DFT results

MACE-MPA-0 (machine-learned potential) predicts that In at the Si position in HfWSi [Pnma, no. 62] (1 of 8 replaced) has a substitution energy of 3.1 eV.
r²SCAN gives Pd₄Cd₅ [I4/mmm, no. 139] a near-Fermi-level density of states (DOS, window half-width ≈ 0.4 eV) of 0.333 states/eV per atom.
r2SCAN+D4 gives CuAg₃Al₄O₈ [R3̄m, no. 166] a hole conductivity effective mass (directional harmonic mean) of 0.958 m_e, a highest phonon frequency at q = 0 for the cell used in the calculation of 735.6 cm^-1 and a formation energy referenced to the R3̄m phases of CuAlO₂ and AgAlO₂ of 12.00 meV/atom.
HISS predicts that Hf2NbTe6 [C2/m] has a theoretical band-gap energy of 0.0 eV.
MS0 predicts that Fe at the Zn position (site 3 of 4) in MgZn₂O₃ [Amm2, no. 38] (1 of 8 replaced) (remark: doubtful: it includes the strain energy of another functional's geometry) has a substitution energy of 0.6 eV.
r2SCAN+SOC predicts that In at the Sn position in YRh₂Sn [P6₃/mmc, no. 194] (1 of 8 replaced) has a near-Fermi-level density of states (DOS, window half-width ≈ 0.4 eV) of 0.709 states/eV per atom.
r²SCAN predicts that PbBrI [Pnma, no. 62] has a mean atomic volume of 36 Å^3/atom.
MS-B86bl predicts that the BaPd₂Au (101̄0) surface [R3̄m, no. 166] (5.3 Å slab) has an electron work function of 3.2 eV.